{"formula": "ordered Ga0.2Al0.8N", "sg": "I4/m, tetragonal", "case": "(110) facet, film thickness 18.3 Å", "xc": "r2SCAN+D4", "surface energy γ [J/m^2]": 2.64}
{"formula": "ReMo3S6Se2", "sg": "Imm2, orthorhombic", "case": "vanadium atom occupying a molybdenum lattice site (next to 6 S), site fraction 1/6", "xc": "r2SCAN+D3(BJ)", "substitution energy E_sub [eV]": -1.44}
{"formula": "In2Mg4N", "sg": "I41/amd, tetragonal", "xc": "MACE-MPA-0 (machine-learned potential)", "ΔE_f [eV per atom]": -0.31}
{"formula": "Ba2ZrGeO6", "sg": "Fm-3m", "case": "Ga substituting for Ge, 1 in 4", "xc": "r2SCAN+D3(BJ)-ATM", "remark": "doubtful", "M_tot per cell [μB]": 0.000, "maximum site-projected spin moment [μB]": 0.000}
{"formula": "In2ScN3", "sg": "P3m1, trigonal", "case": "neutral indium vacancy (V_In) (site 2 of 2), 24-site supercell", "xc": "DD-r2SCANH", "calculated largest spacing between adjacent energy levels near the Fermi level [eV]": 1.048, "calculated gap between the highest occupied and lowest unoccupied levels [eV]": 1.048, "M_tot per cell [μB]": 3, "maximum site-projected spin moment [μB]": 0.560}
{"formula": "Cs2HfCl5I", "sg": "I4mm", "xc": "vdW-DF-cx", "hole conductivity effective mass (directional harmonic mean) [m0]": 0.912}
{"formula": "MnFe3PtPd", "case": "(110) film, about 8 Å thick (on the ordered crystal's own axes), with Ni for the outermost Mn", "xc": "HSE12", "calculated energy gap [eV]": 0.00}
{"formula": "Au3Nb", "sg": "P4/mmm, tetragonal", "case": "zinc atom occupying a gold lattice site (Zn_Au) (next to 8 Au and 4 Nb), site fraction 1/24", "xc": "PET-OMAD-S (machine-learned potential)", "substitution energy E_sub [eV]": -0.07}
{"formula": "Ti3SiO8", "sg": "P2/m, monoclinic", "case": "neutral antisite titanium on the silicon sublattice (Ti_Si), relative to the pure elements, supercell of 48 atoms", "xc": "DFT (r2SCAN)", "E_form [eV]": -1.63}
{"formula": "PdTe", "sg": "R-3m", "case": "neutral Te vacancy, 28-atom cell, Te-rich", "xc": "r2SCAN+rVV10", "remark": "doubtful", "E_form [eV]": 1.57}
{"formula": "CoIr4", "sg": "R-3m, rhombohedral", "case": "(10-11) facet, film thickness 9.3 Å", "xc": "DFT (r2SCAN)", "remark": "doubtful", "work function Φ [eV]": 5.15}
{"formula": "Ag2MgGeO4", "sg": "I-4, tetragonal", "xc": "HSE12s", "average electron effective mass [m0]": 0.35}
{"formula": "Zn4Mg3S2Se5", "sg": "R3m, rhombohedral", "case": "neutral magnesium vacancy (V_Mg) (next to 3 S and 1 Se), 42-site supercell", "xc": "DFT (LDA)", "M_tot per cell [μB]": 0.000, "maximum site-projected spin moment [μB]": 0.000}
{"formula": "Ni8ScP2", "sg": "C2/m, monoclinic", "case": "(001) facet, film thickness 6.7 Å", "xc": "DFT (r2SCAN)", "work function Φ [eV]": 4.61}
{"formula": "Pt2Ge", "sg": "P31m", "case": "Sb substituting for Pt (10-fold site), 1 in 18", "xc": "BEEF-vdW", "D(E) averaged from about 0.4 eV below to about 0.4 eV above E_F [states/eV per atom]": 0.354}
{"formula": "Al3CuY2", "sg": "P3m1, trigonal", "case": "zinc atom occupying a copper lattice site (Zn_Cu), site fraction 1/4", "xc": "PET-OMat-S (machine-learned potential)", "substitution energy E_sub [eV]": -0.32}
{"formula": "MoNbS2Se2", "sg": "Pm, monoclinic", "case": "neutral sulfur vacancy (V_S) (site 3 of 4), 24-site supercell", "xc": "r2SCAN+rVV10", "D(E) averaged from about 0.4 eV below to about 0.4 eV above E_F [states/eV per atom]": 0.481}
{"formula": "Mn3Rb2Se4", "sg": "Ibam, orthorhombic", "case": "neutral manganese vacancy (V_Mn) (site 1 of 2), 36-site supercell", "xc": "r2SCAN+rVV10", "remark": "not the ground state", "M_tot per cell [μB]": 53, "maximum site-projected spin moment [μB]": 4.461}
{"formula": "Al2RhRu", "sg": "Fm-3m, cubic", "case": "(110) facet, film thickness 10.5 Å", "xc": "DFT (LDA)", "calculated energy gap [eV]": 0.00}
{"formula": "Pd4MgCa2Sb3", "sg": "P-4m2, tetragonal", "case": "neutral antisite magnesium on the palladium sublattice (Mg_Pd) (site 2 of 3), relative to the pure elements, supercell of 30 atoms", "xc": "hybrid DFT (HSE06)", "remark": "doubtful: it includes the strain energy of another functional's geometry", "E_form [eV]": 0.36}
{"formula": "NiNbSi2", "sg": "P4/nmm, tetragonal", "case": "neutral silicon vacancy (V_Si) (8-fold site), 32-site supercell", "xc": "OFR2", "D(E) averaged from about 0.4 eV below to about 0.4 eV above E_F [states/eV per atom]": 0.587, "spin polarization near the Fermi level [%]": -3.48, "maximum site-projected spin moment [μB]": 0.337}
{"formula": "Ca2Ag5Zn5", "sg": "Pmmm", "case": "neutral Ca-on-Ag antisite (next to 5 Ag, 3 Ca and 4 Zn), 24-atom cell", "xc": "HISS", "D(E) averaged from about 0.4 eV below to about 0.4 eV above E_F [states/eV per atom]": 0.347}
{"formula": "hexagonal lanthanum oxide", "sg": "P-3m1, trigonal", "case": "selenium atom occupying an oxygen lattice site (Se_O) (4-fold site), site fraction 1/27", "xc": "DFT (PBEsol)", "substitution energy E_sub [eV]": 4.91}
{"formula": "Al2GaAs3", "sg": "Pmn21, orthorhombic", "case": "(100) facet, film thickness 6.0 Å", "xc": "DFT (r2SCAN)", "ionization energy [eV]": 5.53}
{"formula": "Mo3VTa2", "sg": "P4/mmm, tetragonal", "case": "(101) facet, film thickness 11.9 Å", "xc": "DFT (PBEsol)", "D(E) averaged from about 0.2 eV below to about 0.2 eV above E_F [states/eV per atom]": 0.877}
{"formula": "ZnGePAs", "sg": "Cc, monoclinic", "case": "(010) facet, film thickness 11.8 Å", "xc": "WC", "electron affinity χ [eV]": 4.54}
{"formula": "Ta2ZnN4", "sg": "Fd-3m, cubic", "case": "neutral zinc vacancy (V_Zn), relative to the pure elements, supercell of 28 atoms", "xc": "vdW-DF-cx", "remark": "doubtful: it includes the strain energy of another functional's geometry", "E_form [eV]": 4.69}
{"formula": "Al4CuRu", "sg": "P4/mmm, tetragonal", "xc": "DFT (PBEsol)", "remark": "without LO-TO splitting", "highest-frequency Γ mode without LO–TO splitting [cm^-1]": 316}
{"formula": "AlCo2Ge2", "case": "film with its surfaces parallel to the (0001) planes, roughly 9 angstroms thick, using the ordered phase's crystallographic axes, outermost germanium atoms replaced by silicon", "xc": "rVV10", "D(E) averaged from about 0.2 eV below to about 0.2 eV above E_F [states/eV per atom]": 0.331}
{"formula": "InB4Sb5", "sg": "Cm", "case": "neutral Sb vacancy (next to 2 B), 30-atom cell", "xc": "rMS-RPBEl", "D(E) averaged from about 0.4 eV below to about 0.4 eV above E_F [states/eV per atom]": 0.136}
{"formula": "Zn6Ir2Mg", "case": "film with its surfaces parallel to the (11-20) planes, t_film ≈ 7 Å, surface ∥ parent {10-10}_hex, Ag replacing the outermost Zn", "xc": "hybrid DFT (HSE06)", "work function Φ [eV]": 3.94}
{"formula": "In4Pd4Mg5", "sg": "P-1, triclinic", "case": "neutral boron interstitial (B_i), relative to the pure elements, supercell of 26 atoms", "xc": "PET-OMAD-S (machine-learned potential)", "remark": "doubtful: it relaxed to a cell whose proportions differ from the given one's by over 8%", "E_form [eV]": 2.06}